Computed values

Compound, Case, Functional, Result
the transition state in the aqueous cleavage of the Sn-N bond of Sn(OH)3-NHSn(OH)3 (a cluster model of the oxidised surface of a nitride of Sn) by OH⁻, "3 further explicit waters, etchant at 1 mol/L, hydrolysis; at this point: Sn-N breaks", ωB97M-V/SMD//B3LYP-D4, Wiberg bond order between the central Sn and the leaving N 0.05; charge of the central Sn in Knizia's intrinsic atomic orbital scheme 1.94 e; IAO charge q(N) of the leaving atom -1.00 e
the second transition state in the aqueous cleavage of the Sn-N bond of Sn(OH)3-NHSn(OH)3 (a cluster model of the oxidised surface of a nitride of Sn) by HF2⁻, "3 further explicit waters, etchant at 1 mol/L, a path on which the metal first binds the new group; at this point: Sn-F forms and H transfer", ωB97M-V/SMD//B3LYP-D4, Wiberg bond order between the central Sn and the leaving N 0.45; charge of the central Sn in Knizia's intrinsic atomic orbital scheme 1.97 e; IAO charge q(N) of the leaving atom -0.96 e; Sn-F WBO (bond being formed) 0.05
intermediate in the aqueous cleavage of the Sn-N bond of Sn(OH)3-NHSn(OH)3 (a cluster model of the oxidised surface of a nitride of Sn) by HF, "3 further explicit waters, etchant at 1 mol/L, a path on which the metal first binds the new group; at this point: with the bond whole and a new group other than water on the metal", ωB97M-V/SMD//B3LYP-D4, "Wiberg bond order between the central Sn and the leaving N 0.42; charge of the central Sn in Knizia's intrinsic atomic orbital scheme 1.97 e; IAO charge q(N) of the leaving atom -0.95 e; WBI(Sn–F, new bond) 0.46"
first transition state in the aqueous cleavage of the Sn-N bond of Sn(OH)3-NHSn(OH)3 (a cluster model of the oxidised surface of a nitride of Sn) by HF2⁻, "3 further explicit waters, etchant at 1 mol/L, a path on which the metal first binds the new group; at this point: Sn-F forms and H transfer", ωB97M-V/SMD//B3LYP-D4, Wiberg bond order between the central Sn and the leaving N 0.45; charge of the central Sn in Knizia's intrinsic atomic orbital scheme 1.93 e; IAO charge q(N) of the leaving atom -0.95 e; Sn-F WBO (bond being formed) 0.18